DFT results

Q: What does HSE06//r2SCAN+rVV10 give for hexagonal 4H-SiC(11-20), initially bare, with O adsorbed at 22.4 per nm² (A = 1.07 nm² per surface cell) (remark: a lower structure may exist; a rebuilt layer, which a real surface needn't reach; r2SCAN+rVV10 missed its lab check on level shifts)?
A: The valence band edge of the top half of the slab, referenced to the vacuum level is -7.86 eV and the E_LUMO − E_vac for the upper half of the slab is -4.36 eV.

Task: estimate the r2SCAN+rVV10 result for fluorinated MgO(111), with 13.1 bridging F per nm², after adsorbing 6.6 HF per nm² (0.92 nm² cell) (remark: a rebuilt layer, which a real surface needn't reach).
Answer: valence band edge of the top half of the slab, referenced to the vacuum level -7.59 eV and E_LUMO − E_vac for the upper half of the slab -1.99 eV

Q: What does HSE06//r2SCAN+rVV10 give for m-ZrO2(001) with 7.5 bridging OH nm⁻², after Cl substitution of 0.9 OH nm⁻² (A = 1.07 nm² per surface cell)?
A: The valence band edge of the top half of the slab, referenced to the vacuum level is -7.81 eV and the E_LUMO − E_vac for the upper half of the slab is -2.66 eV.

Task: estimate the HSE06//r2SCAN+rVV10 result for diamond(100)-(2×1), with one H on each dimer atom, after replacing 7.9 H per nm² by Cl (1.01 nm² cell) (remark: r2SCAN+rVV10 missed its lab check on level shifts).
Answer: valence band edge of the top half of the slab, referenced to the vacuum level -7.08 eV and E_LUMO − E_vac for the upper half of the slab -1.22 eV

Q: What does r2SCAN+rVV10 give for OH/H-terminated GaN(10-10) (OH on every top Ga, H on every top N) with 2.0 OH nm⁻² exchanged for Cl (A = 0.99 nm² per surface cell)?
A: The valence band edge of the top half of the slab, referenced to the vacuum level is -7.03 eV and the E_LUMO − E_vac for the upper half of the slab is -4.10 eV.

Task: estimate the HSE06//r2SCAN+rVV10 result for O/H:Ge(100)-(2×1) (one H on every dimer atom, 6.3 O nm⁻²) (A = 1.28 nm² per surface cell) (remark: a rebuilt layer, which a real surface needn't reach; r2SCAN+rVV10 missed its lab check on level shifts).
Answer: valence band edge of the top half of the slab, referenced to the vacuum level -5.60 eV and E_LUMO − E_vac for the upper half of the slab -3.97 eV

Task: estimate the HSE06//r2SCAN+rVV10 result for initially bare tetragonal SrTiO3(001), SrO-ended, after replacing 7.4 O per nm² by 2 Cl each (1.21 nm² cell) (remark: a rebuilt layer, which a real surface needn't reach).
Answer: valence band edge of the top half of the slab, referenced to the vacuum level -8.28 eV and E_LUMO − E_vac for the upper half of the slab -4.82 eV

Q: What does r2SCAN+rVV10 give for initially bare hexagonal La2O3(0001) after adsorption of 1.7 HF per nm² (A = 1.20 nm² per surface cell) (remark: a rebuilt layer, which a real surface needn't reach)?
A: The valence band edge of the top half of the slab, referenced to the vacuum level is -5.62 eV and the E_LUMO − E_vac for the upper half of the slab is -1.30 eV.